Calculations on Si(ads) on the Fe2P-type Pd2Si(11-20) surface (Pd termination) (ideal surface with the energetically preferred termination) with r2SCAN (remark: not checked against measurements; a lower path may exist; no saddle was resolved above the path's highest minimum; the saddle point is unconfirmed; this ideal face wouldn't be stable in equilibrium; the crystal distorts easily, so it may depend on the cell) yield a size of the imaginary frequency along the reaction coordinate at the transition state, migration along [001] of 0.3 THz.